Computed values

With r2SCAN meta-GGA, we obtain for Mg2InIrO6 (R3) an elastic constant C15 of -0.2 GPa.
With r2SCAN meta-GGA, we obtain for Ca2Au6In (P-3m1) a 450 nm reflectance of 66 %, a 550 nm reflectance of 73 %, a 633 nm reflectance of 74 % and a 650 nm reflectance of 74 %.
With r2SCAN meta-GGA, we obtain for LaY5Mg6 (Cmmm) a shear modulus μ of 22.1 GPa, a Young's modulus (Y) of 56.1 GPa, a Poisson's ratio σ of 0.27, a mass density of 3.56 g/cm3, a bulk modulus of 40.5 GPa and a universal elastic anisotropy (A_U) of 3.5.
With r2SCAN meta-GGA, we obtain for ScZrAu2 (P4/mmm) an ε″ (interband, 0.5 eV) of 94, an ε″ (interband, 0.75 eV) of 55, an ε″ (interband, 1 eV) of 22, an ε″ (interband, 1.25 eV) of 14, an ε″ (interband, 1.5 eV) of 11 and an ε″ (interband, 2 eV) of 7.5.